1. CaAuIn (space group Pnma), neutral In vacancy, In-rich: r2SCAN defect formation energy 1.70 eV
2. orthorhombic ErCoSi2 (space group Cmcm), neutral vacancy on the Si sublattice (V_Si), Si-rich growth conditions, 4c site at fractional coordinates (0, 0.75, 0.25): r2SCAN defect formation energy 2.18 eV
3. monoclinic Ba7In2Se6F8 (space group C2/m), neutral vacancy on the Se sublattice (V_Se), under Se-rich conditions, 4i site with fractional coordinates 0.24, 0, 0.85: r2SCAN defect formation energy 1.91 eV
4. rock-salt LaSe, neutral vacancy on the Se sublattice (V_Se), in the selenium-rich limit: r2SCAN+rVV10 defect formation energy 5.16 eV